* amorphous In-Ga oxide (In:Ga = 3:1), O atom (neighbours Ga at 1.91 Å (which has 4 O), In at 2.25 Å (5 O), In at 2.26 Å (5 O), In at 2.53 Å (6 O); 3.18 Å from the defect) at an O vacancy (charge +2; the missing O was bonded to 2 In and 2 Ga; nearest metals Ga at 2.3 Å, In at 2.3 Å, Ga at 2.4 Å, In at 2.6 Å and Ga at 3.4 Å): LAK with a full core hole on r2SCAN geometries (remark: such values missed their lab check; a learned potential made the glass; includes a lasting rearrangement of the glass) defect-induced shift of the same atom's O K-edge onset 0.61 eV, O K-edge absorption centroid shift relative to the same atom without the defect -0.24 eV
* amorphous In-Ga-Zn oxide (In:Ga:Zn = 4:1:1), O atom (neighbours Ga at 1.82 Å (which has 4 O), In at 2.08 Å (5 O), In at 2.11 Å (4 O); 2.57 Å from the defect) at an O vacancy (charge 0; the missing O was bonded to 2 In and 1 Ga; nearest metals In at 1.3 Å, In at 1.9 Å, Ga at 2.6 Å, Zn at 3.1 Å and In at 3.9 Å): LAK with a full core hole on r2SCAN geometries (remark: such values missed their lab check; a learned potential made the glass) defect-induced shift of the same atom's O K-edge onset -0.10 eV, O K-edge absorption centroid shift relative to the same atom without the defect -0.25 eV
* amorphous 3:1:1 indium-gallium-zinc oxide, O atom (of a hydroxyl; neighbours Ga at 1.99 Å (which has 6 O), In at 2.21 Å (5 O), In at 2.51 Å (6 O); H at 0.982 Å; 0.98 Å from the defect) at interstitial H (charge +1; as a hydroxyl; nearest metals Ga at 2.4 Å, In at 2.6 Å, In at 2.7 Å, Zn at 2.8 Å and In at 3.0 Å): LAK with a full core hole on r2SCAN geometries (remark: such values missed their lab check; a learned potential made the glass) defect-induced shift of the same atom's O K-edge onset 2.06 eV, O K-edge absorption centroid shift relative to the same atom without the defect 0.82 eV
* gallium zinc oxide (amorphous, 5 Ga per 1 Zn), O atom (neighbours Ga at 1.81 Å (which has 4 O), Ga at 1.90 Å (3 O), Zn at 1.96 Å (4 O); 3.1 Å from the defect) at an O vacancy (charge 0; the missing O was bonded to 3 Ga; nearest metals Ga at 1.5 Å, Ga at 1.5 Å, Ga at 2.4 Å, Ga at 2.9 Å and Ga at 3.3 Å): r2SCAN with a full core hole (remark: such values missed their lab check; a learned potential made the glass) defect-induced shift of the same atom's O K-edge onset -0.47 eV, O K-edge absorption centroid shift relative to the same atom without the defect 0.10 eV
* indium zinc oxide (amorphous, 5 In per 1 Zn), O atom (of a hydroxyl; neighbours In at 2.17 Å (which has 6 O), In at 2.25 Å (6 O), In at 2.25 Å (5 O); H at 0.987 Å; 0.99 Å from the defect) at interstitial H (charge +1; as a hydroxyl; nearest metals In at 2.6 Å, In at 2.7 Å, In at 2.7 Å, In at 2.8 Å and In at 2.8 Å): LAK with a full core hole on r2SCAN geometries (remark: such values missed their lab check; a learned potential made the glass) defect-induced shift of the same atom's O K-edge onset 2.49 eV, O K-edge absorption centroid shift relative to the same atom without the defect 1.01 eV
* indium zinc oxide (amorphous, 1 In per 2 Zn), O atom (neighbours Zn at 2.02 Å (which has 4 O), Zn at 2.06 Å (4 O), Zn at 2.08 Å (4 O), In at 2.13 Å (5 O); 2.32 Å from the defect) at an O vacancy (charge +2; the missing O was bonded to 3 In and 2 Zn; nearest metals Zn at 2.2 Å, In at 2.4 Å, In at 2.4 Å, Zn at 2.4 Å and In at 2.6 Å): r2SCAN with a full core hole (remark: such values missed their lab check; a learned potential made the glass) defect-induced shift of the same atom's O K-edge onset 0.33 eV, O K-edge absorption centroid shift relative to the same atom without the defect -0.26 eV
* amorphous form of In₂O₃, O atom (of a hydroxyl; neighbours In at 2.14 Å (which has 5 O), In at 2.27 Å (6 O), In at 2.42 Å (6 O); H at 1.015 Å; 1.02 Å from the defect) at interstitial H (charge +1; as a hydroxyl; nearest metals In at 2.5 Å, In at 2.6 Å, In at 2.7 Å, In at 2.8 Å and In at 2.9 Å): LAK with a full core hole on r2SCAN geometries (remark: such values missed their lab check; a learned potential made the glass) defect-induced shift of the same atom's O K-edge onset 1.97 eV, O K-edge absorption centroid shift relative to the same atom without the defect 1.28 eV
* indium zinc oxide (amorphous, 1 In per 5 Zn), O atom (of a hydroxyl; neighbours Zn at 1.99 Å (which has 5 O), Zn at 2.03 Å (4 O), Zn at 2.15 Å (5 O); H at 0.967 Å; 0.97 Å from the defect) at interstitial H (charge +1; as a hydroxyl; nearest metals Zn at 2.2 Å, Zn at 2.3 Å, Zn at 2.5 Å, Zn at 2.8 Å and Zn at 2.9 Å): LAK with a full core hole on r2SCAN geometries (remark: such values missed their lab check; a learned potential made the glass) defect-induced shift of the same atom's O K-edge onset 0.63 eV, O K-edge absorption centroid shift relative to the same atom without the defect 0.76 eV
* indium gallium oxide (amorphous, 1 In per 2 Ga), O atom (of a hydroxyl; neighbours In at 2.13 Å (which has 6 O), In at 2.19 Å (5 O), In at 2.30 Å (6 O); H at 1.000 Å; 1.0 Å from the defect) at interstitial H (charge +1; as a hydroxyl; nearest metals Ga at 2.5 Å, In at 2.6 Å, In at 2.6 Å, In at 2.9 Å and In at 2.9 Å): LAK with a full core hole on r2SCAN geometries (remark: such values missed their lab check; a learned potential made the glass; includes a lasting rearrangement of the glass) defect-induced shift of the same atom's O K-edge onset 1.83 eV, O K-edge absorption centroid shift relative to the same atom without the defect 1.39 eV
* amorphous 1:4:1 indium-gallium-zinc oxide, O atom (neighbours Ga at 1.85 Å (which has 4 O), Ga at 1.87 Å (4 O), Ga at 1.91 Å (5 O); 2.41 Å from the defect) at an O vacancy (charge +2; the missing O was bonded to 1 In and 3 Ga; nearest metals Ga at 2.1 Å, Ga at 2.2 Å, Ga at 2.3 Å, In at 2.5 Å and Ga at 3.1 Å): r2SCAN with half a core hole (remark: such values missed their lab check; a learned potential made the glass; includes a lasting rearrangement of the glass) defect-induced shift of the same atom's O K-edge onset 0.20 eV, O K-edge absorption centroid shift relative to the same atom without the defect -0.08 eV
* gallium zinc oxide (amorphous, 1 Ga per 2 Zn), O atom (neighbours Ga at 1.85 Å (which has 4 O), Ga at 1.91 Å (3 O), Zn at 1.94 Å (4 O); 3.21 Å from the defect) at an O vacancy (charge 0; the missing O was bonded to 3 Ga; nearest metals Ga at 1.4 Å, Ga at 1.7 Å, Ga at 2.4 Å, Zn at 3.4 Å and Zn at 3.7 Å): r2SCAN with half a core hole (remark: such values missed their lab check; a learned potential made the glass; includes a lasting rearrangement of the glass) defect-induced shift of the same atom's O K-edge onset -0.27 eV, O K-edge absorption centroid shift relative to the same atom without the defect 0.01 eV
* indium zinc oxide (amorphous, 2 In per 1 Zn), O atom (neighbours In at 2.11 Å (which has 5 O), In at 2.16 Å (5 O), In at 2.19 Å (6 O), In at 2.31 Å (6 O); 2.42 Å from the defect) at an O vacancy (charge 0; the missing O was bonded to 4 In; nearest metals In at 2.0 Å, In at 2.0 Å, In at 2.5 Å, In at 2.6 Å and In at 3.3 Å): r2SCAN with a full core hole (remark: such values missed their lab check; a learned potential made the glass; it may ionize in a larger cell; includes a lasting rearrangement of the glass) defect-induced shift of the same atom's O K-edge onset -0.29 eV, O K-edge absorption centroid shift relative to the same atom without the defect -0.16 eV
* amorphous 2:3:1 indium-gallium-zinc oxide, O atom (of a hydroxyl; neighbours Ga at 1.91 Å (which has 4 O), In at 2.25 Å (5 O), Zn at 2.45 Å (5 O); H at 0.982 Å; 0.98 Å from the defect) at interstitial H (charge +1; as a hydroxyl; nearest metals Ga at 2.5 Å, In at 2.7 Å, In at 2.9 Å, Zn at 3.1 Å and Ga at 3.1 Å): r2SCAN with half a core hole (remark: such values missed their lab check; a learned potential made the glass) defect-induced shift of the same atom's O K-edge onset 2.34 eV, O K-edge absorption centroid shift relative to the same atom without the defect 1.48 eV
* amorphous In-Ga-Zn oxide (In:Ga:Zn = 2:1:2), O atom (neighbours Ga at 1.85 Å (which has 4 O), Ga at 1.85 Å (4 O), In at 2.31 Å (5 O); 2.44 Å from the defect) at an O vacancy (charge 0; the missing O was bonded to 2 In and 2 Ga; nearest metals In at 1.9 Å, Ga at 2.1 Å, Ga at 2.2 Å, In at 2.4 Å and Zn at 2.9 Å): LAK with a full core hole on r2SCAN geometries (remark: such values missed their lab check; a learned potential made the glass; it may ionize in a larger cell) defect-induced shift of the same atom's O K-edge onset -0.16 eV, O K-edge absorption centroid shift relative to the same atom without the defect -0.12 eV
* amorphous InGaZnO4 of low density (5.53 g/cm³), O atom (neighbours Ga at 2.00 Å (which has 5 O), In at 2.11 Å (4 O), Zn at 2.14 Å (4 O), In at 2.26 Å (5 O); 2.76 Å from the defect) at an O vacancy (charge +2; the missing O was bonded to 2 In, 1 Ga and 1 Zn; nearest metals Ga at 2.0 Å, Zn at 2.0 Å, In at 2.2 Å, In at 2.7 Å and In at 2.8 Å): LAK with a full core hole on r2SCAN geometries (remark: such values missed their lab check; a learned potential made the glass) defect-induced shift of the same atom's O K-edge onset 0.26 eV, O K-edge absorption centroid shift relative to the same atom without the defect -0.20 eV
* amorphous 2:1:3 indium-gallium-zinc oxide, O atom (neighbours Zn at 1.94 Å (which has 4 O), Ga at 2.01 Å (5 O), Zn at 2.12 Å (4 O), In at 2.33 Å (6 O); 3.14 Å from the defect) at an O vacancy (charge +2; the missing O was bonded to 2 Ga and 2 Zn; nearest metals Ga at 1.9 Å, Zn at 2.4 Å, Ga at 2.4 Å, Zn at 2.5 Å and Zn at 3.6 Å): r2SCAN with a full core hole (remark: such values missed their lab check; a learned potential made the glass; includes a lasting rearrangement of the glass) defect-induced shift of the same atom's O K-edge onset 0.09 eV, O K-edge absorption centroid shift relative to the same atom without the defect -0.22 eV
* amorphous In-Ga oxide (In:Ga = 1:5), O atom (neighbours Ga at 1.77 Å (which has 4 O), Ga at 1.82 Å (3 O); 2.96 Å from the defect) at an O vacancy (charge 0; the missing O was bonded to 3 Ga; nearest metals Ga at 1.5 Å, Ga at 1.5 Å, Ga at 3.4 Å, Ga at 3.7 Å and Ga at 3.7 Å): LAK with a full core hole on r2SCAN geometries (remark: such values missed their lab check; a learned potential made the glass; includes a lasting rearrangement of the glass) defect-induced shift of the same atom's O K-edge onset -0.51 eV, O K-edge absorption centroid shift relative to the same atom without the defect -0.01 eV
* amorphous 2:1:1 indium-gallium-zinc oxide, O atom (neighbours Ga at 1.85 Å (which has 3 O), Zn at 1.93 Å (5 O), In at 2.07 Å (5 O); 2.33 Å from the defect) at an O vacancy (charge 0; the missing O was bonded to 1 In and 2 Ga; nearest metals Ga at 1.1 Å, Ga at 1.7 Å, In at 2.6 Å, In at 3.0 Å and Zn at 3.3 Å): r2SCAN with half a core hole (remark: such values missed their lab check; a learned potential made the glass) defect-induced shift of the same atom's O K-edge onset -1.24 eV, O K-edge absorption centroid shift relative to the same atom without the defect 0.30 eV
* gallium zinc oxide (amorphous, 2 Ga per 1 Zn), O atom (neighbours Ga at 1.88 Å (which has 4 O), Ga at 1.88 Å (4 O), Ga at 2.03 Å (5 O); 3.34 Å from the defect) at an O vacancy (charge 0; the missing O was bonded to 2 Ga and 2 Zn; nearest metals Zn at 2.1 Å, Ga at 2.2 Å, Ga at 2.2 Å, Zn at 2.3 Å and Ga at 3.5 Å): LAK with a full core hole on r2SCAN geometries (remark: such values missed their lab check; a learned potential made the glass) defect-induced shift of the same atom's O K-edge onset -0.62 eV, O K-edge absorption centroid shift relative to the same atom without the defect 0.38 eV
* amorphous 1:2:1 indium-gallium-zinc oxide, O atom (of a hydroxyl; neighbours Ga at 1.88 Å (which has 4 O), In at 2.21 Å (6 O); H at 1.000 Å; 1.0 Å from the defect) at interstitial H (charge +1; as a hydroxyl; nearest metals Ga at 2.3 Å, In at 2.6 Å, Ga at 2.8 Å, Ga at 2.8 Å and Ga at 2.9 Å): r2SCAN with half a core hole (remark: such values missed their lab check; a learned potential made the glass) defect-induced shift of the same atom's O K-edge onset 2.08 eV, O K-edge absorption centroid shift relative to the same atom without the defect 1.65 eV
* amorphous In-Ga-Zn oxide (In:Ga:Zn = 1:1:2), O atom (of a hydroxyl; neighbours Ga at 1.87 Å (which has 4 O), In at 2.16 Å (5 O); H at 1.006 Å; 1.01 Å from the defect) at interstitial H (charge +1; as a hydroxyl; nearest metals Ga at 2.5 Å, Zn at 2.6 Å, Ga at 2.7 Å, In at 2.7 Å and In at 2.8 Å): r2SCAN with a full core hole (remark: such values missed their lab check; a learned potential made the glass; includes a lasting rearrangement of the glass) defect-induced shift of the same atom's O K-edge onset 1.49 eV, O K-edge absorption centroid shift relative to the same atom without the defect 1.20 eV
* amorphous 3:2:1 indium-gallium-zinc oxide, O atom (of a hydroxyl; neighbours In at 2.16 Å (which has 6 O), In at 2.30 Å (5 O), In at 2.37 Å (6 O); H at 0.979 Å; 0.98 Å from the defect) at interstitial H (charge +1; as a hydroxyl; nearest metals In at 2.5 Å, In at 2.5 Å, In at 2.6 Å, In at 3.1 Å and Ga at 3.3 Å): LAK with a full core hole on r2SCAN geometries (remark: such values missed their lab check; a learned potential made the glass) defect-induced shift of the same atom's O K-edge onset 2.13 eV, O K-edge absorption centroid shift relative to the same atom without the defect 1.04 eV
* amorphous form of Ga₂O₃, O atom (neighbours Ga at 1.83 Å (which has 4 O), Ga at 1.94 Å (5 O), Ga at 2.09 Å (5 O); 1.63 Å from the defect) at an O vacancy (charge +2; the missing O was bonded to 3 Ga; nearest metals Ga at 1.9 Å, Ga at 1.9 Å, Ga at 2.0 Å, Ga at 3.1 Å and Ga at 3.2 Å): r2SCAN with half a core hole (remark: such values missed their lab check; a learned potential made the glass) defect-induced shift of the same atom's O K-edge onset -0.21 eV, O K-edge absorption centroid shift relative to the same atom without the defect -0.28 eV
* indium zinc oxide (amorphous, 1 In per 3 Zn), O atom (neighbours Zn at 1.86 Å (which has 3 O), Zn at 1.95 Å (4 O), Zn at 2.02 Å (4 O), Zn at 2.12 Å (5 O); 2.69 Å from the defect) at an O vacancy (charge +2; the missing O was bonded to 1 In and 3 Zn; nearest metals Zn at 2.2 Å, Zn at 2.4 Å, Zn at 2.4 Å, In at 2.6 Å and Zn at 3.1 Å): LAK with a full core hole on r2SCAN geometries (remark: such values missed their lab check; a learned potential made the glass) defect-induced shift of the same atom's O K-edge onset -0.31 eV, O K-edge absorption centroid shift relative to the same atom without the defect 0.56 eV